According to DFT (PBEsol), K2InBiCl6 (No. 146) has a mean electron mass of 0.76 m_e.
At the Hartree-Fock level, KS (P63/mmc) (remark: without LO-TO splitting) shows a top optical phonon of 496 cm-1.
According to rVV10, AuAlSe2 (No. 115) has an energy of formation of -0.26 eV/atom.
At the r2SCAN meta-GGA level, Ti2LiAl3 (No. 65) shows an electron-phonon coupling constant λ of 0.194 and an electrons' mean free path at 300 K of 10.69 nm.
At the vdW-DF-C09 level, rock-salt CdS (Fm-3m) (+3% uniaxial strain along [001]) shows a calculated band gap of 0.00 eV. Experiment gives unstrained CdS (wurtzite, P63mc) a band gap of 2.42 eV (at Γ).
According to HSE06 hybrid DFT, tantalum diphosphide (TaP2) (No. 2) has a calculated band gap of 0.00 eV.
According to r2SCAN meta-GGA, Ag4Pb2S2Te3Se (P1) (remark: without LO-TO splitting) has a top optical phonon of 233 cm-1.
At the rev-vdW-DF2 level, platinic oxide (PtO2) (No. 186) (biaxial ε∥ = -1%, (0001) plane) shows a volume of 11.9 Å³/atom.